Computed values

- monoclinic In5Cu3 (space group Pm, monoclinic), (001) biaxial strain, ε = -1.5%: DFT-PBE near-Fermi-level density of states (DOS, window half-width ≈ 0.2 eV) 0.346 states/eV per atom
- trigonal PbSiGe2 (space group P3m1, trigonal), uniaxial strain ε = -2.4% along [1-100]: DFT-PBEsol (remark: doubtful: the k-mesh, or the interpolation on it, may be too coarse) near-Fermi-level density of states (DOS, window half-width ≈ 0.2 eV) 0.146 states/eV per atom
- trigonal GaIn2NAs2 (space group P3m1, trigonal): DFT-r2SCAN near-Fermi-level density of states (DOS, window half-width ≈ 0.2 eV) 0.109 states/eV per atom
- Pd (space group Im-3m): DFT-PBE near-Fermi-level density of states (DOS, window half-width ≈ 0.2 eV) 1.336 states/eV per atom, average electron speed at the Fermi level 4.573 10⁵ m/s, energy relative to fcc 39.03 meV per atom
- AgAl (space group P-6m2), +1.6% biaxial strain in the (0001) plane, other dimensions held: SCAN near-Fermi-level density of states (DOS, window half-width ≈ 0.2 eV) 0.254 states/eV per atom, average electron speed at the Fermi level 9.811 10⁵ m/s, E_strain 5.692 meV per atom, ⟨σ_∥⟩ (tension positive) 3.546 GPa
- hexagonal MgPtY (space group P-62m, hexagonal): LAK near-Fermi-level density of states (DOS, window half-width ≈ 0.2 eV) 0.692 states/eV per atom
- trigonal ReMoS3Se (space group P3m1, trigonal), (0001) biaxial strain, ε = +3%: PBE+D3(BJ) near-Fermi-level density of states (DOS, window half-width ≈ 0.2 eV) 0.588 states/eV per atom, E_strain 16.60 meV per atom, ⟨σ_∥⟩ (tension positive) 4.586 GPa
- monoclinic Nb2Ta2AsP3 (space group C2, monoclinic): LAK (remark: doubtful) near-Fermi-level density of states (DOS, window half-width ≈ 0.2 eV) 0.087 states/eV per atom
- tetragonal Al2Hf3Ba3 (space group P-4m2, tetragonal), 3 GPa: WC near-Fermi-level density of states (DOS, window half-width ≈ 0.2 eV) 1.193 states/eV per atom
- orthorhombic MoWNbSi6 (space group Fmm2, orthorhombic): rev-vdW-DF2 near-Fermi-level density of states (DOS, window half-width ≈ 0.2 eV) 0.284 states/eV per atom
- trigonal TaSiC2 (space group P3m1, trigonal): TPSS near-Fermi-level density of states (DOS, window half-width ≈ 0.2 eV) 0.479 states/eV per atom, average electron speed at the Fermi level 3.304 10⁵ m/s
- hexagonal CrWP2I2 (space group P-6m2, hexagonal), in the WMoP2I2 lattice: r2SCAN+rVV10 (remark: doubtful) near-Fermi-level density of states (DOS, window half-width ≈ 0.2 eV) 0.677 states/eV per atom
- IrPtCoAl3 (space group P4mm), -0.8% uniaxial strain along [100]: DFT-PBEsol near-Fermi-level density of states (DOS, window half-width ≈ 0.2 eV) 0.357 states/eV per atom, E_strain 0.494 meV per atom, uniaxial stress (tension positive) -1.728 GPa
- Zr3Mo3Si2 (space group R32): revTPSS near-Fermi-level density of states (DOS, window half-width ≈ 0.2 eV) 1.056 states/eV per atom
- cubic SnMg3 (space group Pm-3m, cubic): LDA (VWN) near-Fermi-level density of states (DOS, window half-width ≈ 0.2 eV) 0.402 states/eV per atom, average electron speed at the Fermi level 9.557 10⁵ m/s
- trigonal InAg (space group P3m1, trigonal), (0001) biaxial strain, ε = +1.6%: DFT-r2SCAN (remark: doubtful: the k-mesh, or the interpolation on it, may be too coarse) near-Fermi-level density of states (DOS, window half-width ≈ 0.2 eV) 0.326 states/eV per atom
- tetragonal Bi4MnScCa2 (space group P-4m2, tetragonal): RPBE near-Fermi-level density of states (DOS, window half-width ≈ 0.2 eV) 0.619 states/eV per atom, spin polarization near the Fermi level -59.09 %, max. atomic spin moment m_s 4.216 μ_B
- Janus PtSSe (space group P3m1, trigonal), (0001) biaxial strain, ε = +0.8%: DFT-PBE (remark: doubtful) near-Fermi-level density of states (DOS, window half-width ≈ 0.2 eV) 0.149 states/eV per atom
- hexagonal ScBN2 (space group P-6m2, hexagonal), in the AlBN2 lattice: rev-vdW-DF2 (remark: doubtful) near-Fermi-level density of states (DOS, window half-width ≈ 0.2 eV) 0.112 states/eV per atom
- TiSi3C3Sn (space group P3m1): DFT (LDA) near-Fermi-level density of states (DOS, window half-width ≈ 0.2 eV) 0.441 states/eV per atom, max. atomic spin moment m_s 0.000 μ_B
- monoclinic MoW3 (space group P2/m, monoclinic): revTPSS near-Fermi-level density of states (DOS, window half-width ≈ 0.2 eV) 0.456 states/eV per atom, average electron speed at the Fermi level 7.583 10⁵ m/s
- orthorhombic PdFeSc (space group Imma, orthorhombic): DFT-PBE near-Fermi-level density of states (DOS, window half-width ≈ 0.2 eV) 0.907 states/eV per atom, spin polarization near the Fermi level -42.53 %, max. atomic spin moment m_s 2.420 μ_B
- CoFe2Ni (space group Pmm2), on the lattice of CoPd2Ni: DFT-PBE near-Fermi-level density of states (DOS, window half-width ≈ 0.2 eV) 1.315 states/eV per atom, spin polarization near the Fermi level -74.12 %, max. atomic spin moment m_s 2.823 μ_B, orientationally averaged unscreened plasma frequency 5.552 eV, mean ρ_0 × λ over crystal directions 8.858 10⁻¹⁶ Ω m²
- hexagonal WNbTe4 (space group P-6m2, hexagonal), uniaxial strain ε = +1.2% along [1-100]: rev-vdW-DF2 near-Fermi-level density of states (DOS, window half-width ≈ 0.2 eV) 0.570 states/eV per atom, E_strain 1.012 meV per atom, uniaxial stress (tension positive) 1.182 GPa
- cubic Ti2YLaS6 (space group Fm-3m, cubic): DFT-r2SCAN near-Fermi-level density of states (DOS, window half-width ≈ 0.2 eV) 0.407 states/eV per atom
- tetragonal Cd2CuMn (space group P4/mmm, tetragonal), (001) biaxial strain, ε = -1.2%: DFT-PBE near-Fermi-level density of states (DOS, window half-width ≈ 0.2 eV) 0.620 states/eV per atom, spin polarization near the Fermi level -50.03 %, max. atomic spin moment m_s 3.724 μ_B, ⟨σ_∥⟩ (tension positive) -0.203 GPa
- orthorhombic MoW (space group Ama2, orthorhombic), uniaxially strained by +2.4% along [010], zero transverse strain: DFT-r2SCAN near-Fermi-level density of states (DOS, window half-width ≈ 0.2 eV) 0.388 states/eV per atom, E_strain 11.97 meV per atom, uniaxial stress (tension positive) 9.958 GPa
- cubic SnInAgMg (space group F-43m, cubic): revPBE+D3(BJ) near-Fermi-level density of states (DOS, window half-width ≈ 0.2 eV) 0.366 states/eV per atom, average electron speed at the Fermi level 8.899 10⁵ m/s
- WSnS3Se (space group P3m1), -1% biaxial strain in the (0001) plane: PBE+D3(BJ) near-Fermi-level density of states (DOS, window half-width ≈ 0.2 eV) 0.284 states/eV per atom, E_strain 2.424 meV per atom, ⟨σ_∥⟩ (tension positive) -1.928 GPa
- hcp Zn: DFT-r2SCAN near-Fermi-level density of states (DOS, window half-width ≈ 0.2 eV) 0.179 states/eV per atom, average electron speed at the Fermi level 15.42 10⁵ m/s
- In2AsSb (space group R-3m): DFT-PBE near-Fermi-level density of states (DOS, window half-width ≈ 0.2 eV) 0.545 states/eV per atom
- hexagonal Ru3LaSi2 (space group P6/mmm, hexagonal), (0001) biaxial strain, ε = +2.4%: DFT-PBE near-Fermi-level density of states (DOS, window half-width ≈ 0.2 eV) 0.747 states/eV per atom